LaNi3Ga2 in P6/mmm by DFT (r2SCAN) => field gradient Vzz (Ga) -8.28 ×10²¹ V/m², field gradient's asymmetry (Ga) 0.45, quadrupole coupling size (Ga) 34.2 MHz, highest NQR line (Ga) 17.7 MHz
filled skutterudite YbFe$_{4}$P$_{12}$ by DFT (r2SCAN) => states at the Fermi level per eV per atom of its element (Yb 5d) 0.063, states at the Fermi level per eV per atom of its element (Yb 4f) 0.58, states at the Fermi level per eV per atom of its element (Fe 3d) 0.80, states at the Fermi level per eV per atom of its element (P 3p) 0.11
Rh$_{2}$Cu$_{5}$ in C2/c, monoclinic by DFT (r2SCAN) => mean Bader charge (Rh) -0.29 e, mean Bader charge (Cu) 0.12 e
BaIn$_{4}$Ge$_{2}$ in P4$_{2}$/mnm, tetragonal by DFT (r2SCAN) => formation energy -0.23 eV/atom